1. hexagonal cadmium(II) selenide, substitutional iron impurity at the cadmium site (FeCd): r2SCAN+rVV10 Bader charge of the Fe atom (defect charge +1) 1.14 e, Bader charge of the Fe atom (defect charge 0) 0.99 e
2. N substituting for O near the a-HfO2/a-InGaZn4O7 interface, 2.7 Å into the amorphous InGaZn4O7 from interface 1: HISS (remark: one site in one model; a metastable level in HSE06; the same calculation in HSE06 missed its lab check) transition level above valence band of amorphous InGaZn4O7 (+1/0) 1.81 eV
3. amorphous ternary oxide containing indium and zinc in a mole ratio of 2 to 1, O atom (bonded to 3 In and 1 Zn; 3.30 Å from the defect) at interstitial H (charge -1; as a hydroxyl; nearest metals In at 2.5 Å, Zn at 2.6 Å, In at 2.7 Å, In at 2.9 Å and In at 2.9 Å): HSE06 on r2SCAN geometries (remark: such values missed their lab check; a learned potential made the glass; it may ionize in a larger cell; metals trap two of the electrons, and in HSE06 such forms are almost never as stable as charge +1; includes a lasting rearrangement of the glass) quadrupole coupling C_Q of ¹⁷O 2.52 MHz
4. first intermediate in the aqueous cleavage of the Si-N bond of SiF3-NHSiH3 (a cluster model of silicon nitride) by water (helped by NH4⁺), 3 further explicit waters, etchant at 1 mol/L, associative path; at this point: adduct: B3LYP-D4/C-PCM Si-N distance (bond to the leaving group) 1.723 Å, Si-O distance (new bond) 1.742 Å, angle between the new bond and the bond to the leaving group 121 degrees
5. C diffusing along the (10-12)[1-210] STGB of hcp Ru: GGA-PBEsol (remark: the same calculation in r2SCAN missed its lab check) migration barrier of the interstitial C (along [1-210]) 0.91 eV, migration barrier of the interstitial C (along [10-1-1]) 2.25 eV
6. isolated slab with 8 metal-atom layers built from bulk P21/c HfO2 in the (-101) orientation, with 1 × (O replaced by 2 F) on each face per 35 Å² cell: r2SCAN+rVV10 (remark: not checked against measurements) surface energy (mean of both faces, relative to the crystal and free HF and H2O at 0 K) 0.52 J/m², energy relative to the bulk monoclinic (P21/c) phase and free HF and H2O at 0 K 140.3 meV per cation, energy change from the bare film (per O replaced by 2 F, taking up HF and giving off H2O, negative if favorable) -2.883 eV, magnitude of the difference between its faces' vacuum levels 0.00 eV, change in ionisation energy from the bare film (from the bulk band edge, mean of both faces) 1.68 eV
7. non-crystalline In–Ga–Zn oxide with [In]:[Ga]:[Zn] = 1:3:2, O atom (bonded to 1 Ga and 3 Zn; to 1 Ga and 2 Zn without the defect; 2.68 Å from the defect) at an O vacancy (charge +2; the missing O was bonded to 3 Ga; nearest metals Ga at 1.7 Å, Ga at 1.9 Å, Zn at 3.1 Å, Zn at 3.3 Å and Ga at 3.4 Å): r²SCAN (remark: not checked against measurements; a learned potential made the glass; includes a lasting rearrangement of the glass; without the cell's charged background, about 0.2 eV higher per unit of positive charge; with the core hole its sign may differ) initial-state O 1s binding-energy shift (relative to its element's mean in the defect-free film) 0.42 eV, initial-state O 1s binding-energy shift (relative to the same atom without the defect) 1.06 eV
8. short-circuited Al/o-HfO2/Al heterostructure (polar Pca2_1 phase, all layers (111)-oriented), 6 cation planes thick, fcc Al strained to fit the film, abrupt single-domain model, polarization counted from cubic fluorite: LDA on r2SCAN+rVV10 geometries (remark: the same calculation in HSE06 missed its lab check) electron barrier (interface that the polarization points away from) 0.96 eV, electron barrier (interface that the polarization points toward) 1.13 eV, hole barrier (interface that the polarization points away from) 3.33 eV, hole barrier (interface that the polarization points toward) 3.16 eV
9. aqueous [Co(OH)(H2O)5]⁺, octahedral, quartet: ωB97M-V/SMD//B3LYP-D4 with no outer waters HOMO energy -9.540 eV, LUMO energy (may be a diffuse state) 0.444 eV, continuum solvation energy -363.7 kJ/mol, dipole moment (about the center of mass) 7.21 D
10. (111) surface of germanium with every outermost atom terminated by a single hydrogen atom, etch step (*Ge)3GeF + F2(g) → (*Ge)2GeF2 + *GeF (F2 breaking the Ge-Ge back bond), 1.25 nm² cell: r2SCAN+rVV10 length of the new Ge-F bond in the product (shorter of two) 1.76 Å, length of the new Ge-F bond in the product (longer of two) 1.84 Å
11. amorphous In-Ga-Zn oxide (In:Ga:Zn = 1:3:6), O atom (bonded to 1 Ga and 3 Zn at 1.88 to 2.25 Å), defect-free, quenched sample 2: r²SCAN (remark: such values missed their lab check; a learned potential made the glass; the sign means little, as η is near 1) quadrupole coupling C_Q of ¹⁷O 2.91 MHz, field-gradient asymmetry η 0.96
12. TiN (Fm-3m), free-standing 0.75 nm diameter [110] nanowire, 14 atoms per repeat, as Ti7N7, 300 K, current along the wire: r²SCAN (remark: not checked against measurements; magnetic here, unlike the bulk, perhaps spuriously) ballistic conductance (Fermi level shifted by -0.2 eV) 2.54 G₀, ballistic conductance (Fermi level shifted by -0.1 eV) 2.47 G₀, ballistic conductance (Fermi level shifted by +0.1 eV) 1.52 G₀, ballistic conductance (Fermi level shifted by +0.2 eV) 1.98 G₀
13. gas-phase dissociative electron attachment e⁻ + ZnEt(OH) → Zn(OH) + C2H5⁻: PBE0-D3(BJ)//ωB97X-D3(BJ) (remark: not checked against measurements) thermochemical threshold energy at 0 K 3.24 eV
14. gas-phase reaction TeH(iPr) → Te + C3H8: r2SCAN-D4//PBE0-D3(BJ) (remark: not checked against measurements; spin-orbit coupling is treated only roughly) reaction enthalpy at 298 K 73.5 kJ/mol
15. [TaO(OH)3(H2O)2](aq) + H2PO2⁻(aq) + H⁺(aq) ⇌ [Ta(H2PO2)(OH)4(H2O)](aq) + H2O, ligand, in any protonation state: hypophosphite: ωB97M-V/SMD//B3LYP-D4 with 12 explicit outer waters (remark: not checked against measurements, and ωB97M-V/SMD's mean absolute error on binding constants is 1.8 log units) log10 of the equilibrium constant at 25 °C 6.6, standard Gibbs energy of reaction at 25 °C -37.7 kJ/mol
16. HfO2:Ba (6.25 cat%) in the monoclinic P21/c phase with compensating V_O on 3.12% of sites, stress-free, one quasi-random Hf30Ba2O62 cell: r2SCAN+rVV10 monoclinic angle 97.6 degrees, volume per cation site 35.11 Å³
17. S at the Σ9 (114)[1-10] symmetric tilt grain boundary in fcc Ir, one solute atom per 1.25 nm²: GGA-PBEsol (remark: the same calculation in r2SCAN missed its lab check) segregation energy from a substitutional site in bulk Ir (negative if bound) (most stable site) -1.69 eV
18. initially clean Si(100)-p(2×2) with buckled dimers after adsorption of 5.1 H atoms per nm², 1.18 nm² cell: r2SCAN+rVV10 (remark: from a provisional projection) mean ICOHP of the intact back bonds to Si before the modification (surface Si bonded to 1 H of the added atoms) -5.59 eV, mean ICOHP of the intact back bonds to Si after the modification (surface Si bonded to 1 H of the added atoms) -5.35 eV
19. bare Rh(111) surface, reaction MoCl5 → MoCl4* + Cl*, 0.99 nm² cell, gas at 10 Pa: transition-state theory on r2SCAN+rVV10 (remark: this method missed its lab check on sticking probabilities; r2SCAN+rVV10's magnetism here may be an artefact; the product can fall back, so it assumes a further step that takes 1 s) log10 of the net rate per site in s⁻¹, ignoring competing reactions (150 °C) 3.8, log10 of the net rate per site in s⁻¹, ignoring competing reactions (250 °C) 3.2, log10 of the net rate per site in s⁻¹, ignoring competing reactions (350 °C) 2.8, log10 of the net rate per site in s⁻¹, ignoring competing reactions (450 °C) 2.4
20. an O vacancy in amorphous In-Ga oxide (In:Ga = 1:5), 180-atom sample no. 2, Fermi level at the conduction band minimum, against ½O2: HSE06 (remark: a learned potential made the glass; not checked against measurements) formation energy at the most stable site (charge +2) 3.01 eV, formation energy at the most stable site (charge 0) 2.81 eV
21. one platinum atom on a suspended hexagonal BN single layer with one boron monovacancy: r2SCAN+rVV10 (remark: not checked against measurements; leaving the opening costs more) barrier to pass through the sheet from where it lands 1.33 eV
22. bare NiAl(110) following sulfur adsorption, 13.0 × 10¹⁴ cm⁻² S added, reaction S(g) → S(surface), 0.92 nm² cell: r2SCAN+rVV10 (remark: this method missed its lab check; a rebuilt layer, which a real surface needn't reach) mean reaction energy (from zero up to this coverage) -4.40 eV
23. Mo(110) (clean) vs. a-SiO2 (4.1 OH nm⁻²), initial uptake of MoOF4 after the inhibitor bis(dimethylamino)dimethylsilane (100 Pa; a layer with a one-molecule gap in each cell wherever it stays), precursor at 10 Pa: transition-state theory on optB88-vdW//r2SCAN+rVV10 (no better than guessing on published processes) (remark: r2SCAN+rVV10 missed its lab check on sticking probabilities; first steps on ideal surfaces, not a film's selectivity; one patch of a glass that a learned potential made; the slab has a lower form; this approach missed its lab check on selectivity; uptake on Mo(110) is rough) log10 of the uptake rate on Mo(110) over that on SiO2 (250 °C) 4.5
24. 2H-tungsten(IV) selenide (P63/mmc), substitutional rhenium impurity at the tungsten site (ReW): HSE06 zero phonon line (hole capture at charge 0) 1.02 eV, relaxation energy (hole capture at charge 0) 0.27 eV, mean phonon energy (hole capture at charge 0) 17 meV, lower bound on the Huang Rhys factor (hole capture at charge 0) 15.9, classical barrier to nonradiative capture (hole capture at charge 0) 0.52 eV, emission peak if radiative (hole capture at charge 0) 0.75 eV
25. reaction Ni(Cp)* + H* → Ni* + CpH* on Ni/Si-terminated NiSi(111): r2SCAN+rVV10//rev-vdW-DF2 (remark: the same calculation in rev-vdW-DF2 missed its lab check; the saddle is only one stage's, and another may be higher; DFT didn't follow the whole path) activation barrier from the separately adsorbed reactants 1.72 eV
26. pair of neutral Sr and Os atoms in vacuum, lowest electronic state found, relative to the separate atoms: scalar-relativistic r2SCAN (remark: not checked against measurements; lacks spin-orbit coupling, which matters here) interaction energy (1.8 Å apart) 2.898 eV, interaction energy (2 Å apart) -0.340 eV, interaction energy (2.2 Å apart) -1.377 eV
27. bare, unpassivated (110) RuAl, F atom (in F5Mo; bonded to Mo, and to Al of the surface; F-Mo 2.06 Å, F-surface Al 1.84 Å) of reacted MoF6 (split into F5Mo (on Al and Ru) and F (on Al and Ru)), coverage 1.00 per nm²: r2SCAN on r2SCAN+rVV10 geometries (remark: other products may be lower) Bader charge of F (ground state) -0.80 e, Bader charge of F (with the core hole, counting its charge) -0.09 e, adsorbate's gain of Bader electrons with the core hole (which overstates the charge transfer) 0.55
28. an O vacancy in amorphous In-Zn oxide (In:Zn = 1:1), 162-atom sample no. 5, Fermi level at the conduction band minimum, against ½O2: HSE06 (remark: a learned potential made the glass; not checked against measurements; corrected for the glass's own relaxation) lowest formation energy plus long-range migration barrier (charge +2) 2.77 eV
29. N2H4 adsorbed on bare Pt(111), coverage 0.94 per nm², intact: rev-vdW-DF2 (remark: the same calculation in r2SCAN+rVV10 missed its lab check) adsorption energy (negative if bound) -1.52 eV
30. wurtzite GaN (P63mc), Cd on Ga's site, charge -1, no free-carrier scattering, 1e20 defects/cm³, averaged over directions: r2SCAN + T-matrix and Boltzmann transport (remark: this method missed its lab check on dopants that give free carriers; the defect's scattering is probably a little low) lattice thermal conductivity at 300 K (free paths limited by boundaries to 20 nm) 16.9 W/(m K), lattice thermal conductivity at 300 K (free paths limited by boundaries to 100 nm) 37.4 W/(m K), lattice thermal conductivity at 300 K (free paths limited by boundaries to 1000 nm) 69.2 W/(m K)
31. +2 charged peroxide defect (self-trapped holes) in amorphous indium gallium zinc oxide (In:Ga:Zn = 3:2:1), on atoms within a few Å of an O site at the top of the valence band, originally bonded to Ga at 1.96 Å, Zn at 1.97 Å, Zn at 2.04 Å, In at 2.32 Å, Fermi level at the conduction band minimum, against the perfect film: HSE06 (remark: a learned potential made the glass; not checked against measurements, and a related check on crystals missed; one site in one model) formation energy (charge +2) 2.79 eV
32. amorphous ternary oxide containing indium and zinc in a mole ratio of 1 to 2, O atom (bonded to 3 In and 1 Zn; 3.84 Å from the defect) at interstitial H (charge +1; as a hydroxyl; nearest metals Zn at 2.5 Å, Zn at 2.6 Å, In at 2.6 Å, In at 2.6 Å and Zn at 2.8 Å): HSE06 on r2SCAN geometries (remark: such values missed their lab check; a learned potential made the glass) quadrupole coupling C_Q of ¹⁷O 2.77 MHz